GAM run on ordered Mg0.5Zn0.5S (No. 115), neutral S vacancy, +1.5% biaxial strain in the (001) plane, 32-atom supercell (remark: doubtful) finished: calculated largest energy gap near the Fermi level = 1.955 eV, calculated E_LUMO − E_HOMO = 1.955 eV
DFT-HSE06 run on ZrTa3Al2C2 (No. 156), (11-20) face, 7.8 Å thick finished: calculated band gap Eg = 0.00 eV
rev-vdW-DF2 run on Mg3Ga2Al (No. 72), (010) face, 21.3 Å thick finished: work function = 3.77 eV
DFT-PBEsol run on CuSnBiSe3 (No. 11) finished: reciprocal of the direction-averaged inverse hole effective mass = 0.369 m_e, GH = 15.48 GPa, isotropic Young's modulus in the Voigt–Reuss–Hill (VRH) scheme = 41.12 GPa, VRH Poisson's ratio = 0.328, longitudinal acoustic velocity (polycrystalline average) = 2.935 km/s